Computed values

Formula & Space group & System & Method & Remark & Result & observed \\
\hline
Ca4MgTe5 & R-3m & - & DFT (r2SCAN) & - & theoretical minimum vertical band gap 2.799 eV & - \\
Cu3P & Pm-3m & - & optB88-vdW & doubtful: the cell is unstable against strain in DFT & elastic stiffness c11 156.6 GPa; elastic stiffness c12 10.50 GPa; elastic stiffness c44 -3.27 GPa & - \\
CuPt-ordered Ga2PAs & R3m & - & GLLB-SC & - & reciprocal of the direction-averaged inverse hole effective mass 0.180 mₑ & - \\
Ba4SiGe3 & Cm & - & DFT (r2SCAN) & - & heat of formation -0.67 eV/atom & - \\
V5Pb & Cmmm & - & PET-MAD-S 1.6 (machine-learned potential) & - & Voigt–Reuss–Hill shear modulus 63.74 GPa; E_Hill 168.6 GPa; Poisson's ratio from the Hill-averaged bulk and shear moduli 0.323; isotropic aggregate VP 5.338 km s⁻¹; transverse acoustic velocity vT in polycrystalline form 2.729 km s⁻¹; Debye temperature from elastic constants 369.6 K & - \\
AgCd2AlS4 & Aem2 & - & hybrid DFT (HSE06) & - & density 4.319 g/cm³; mean nearest-neighbour (NN) spacing 2.380 Å; lattice parameter a 8.045 Å; b lattice parameter 7.915 Å; cell length c 11.79 Å & - \\
ZnTe & P63mc & -1% biaxial strain in the (0001) plane & DFT (r2SCAN) & - & lattice parameter a 4.272 Å; cell length c 14.24 Å; density 5.697 g/cm³; mean nearest-neighbour (NN) spacing 2.630 Å; minimum first-shell distance around Te 2.630 Å; longest Te–neighbour distance in the first coordination sphere 2.650 Å & unstrained ZnTe (zincblende, F-43m): density = 5.636 g/cm³ \\
beta-HgS & F-43m & - & rev-vdW-DF2 & - & Voigt–Reuss–Hill shear modulus 13.00 GPa; E_Hill 36.11 GPa; energy relative to the P3221 phase 27.72 meV per atom; Poisson's ratio from the Hill-averaged bulk and shear moduli 0.389; isotropic aggregate VP 3.132 km s⁻¹; transverse acoustic velocity vT in polycrystalline form 1.333 km s⁻¹ & HgS (cinnabar, P3121): longitudinal speed of sound = 2.4 km/s, transverse speed of sound = 1.27 km/s \\
La2As4O8BrCl & I4/mmm & - & hybrid DFT (HSE06) & - & theoretical minimum vertical band gap 1.754 eV & - \\
Nb5C4N & R-3m & - & hybrid DFT (HSE06) & - & lowest zone-center optical phonon frequency (negative if imaginary) 102.3 cm-1 & - \\
Co6IrGe4 & P3m1 & - & DFT (PBEsol) & - & average DOS within approximately ±0.4 eV of the Fermi level 1.116 states/eV per atom; spin polarisation of the electronic states near the Fermi level -30.90 %; Voigt–Reuss–Hill shear modulus 39.52 GPa; E_Hill 110.8 GPa; elastic stiffness c11 277.0 GPa; elastic stiffness c12 191.1 GPa & - \\
TiMn2S6 & P-3m1 & - & rev-vdW-DF2 & - & cell volume per atom 17.5 Å³ per atom & - \\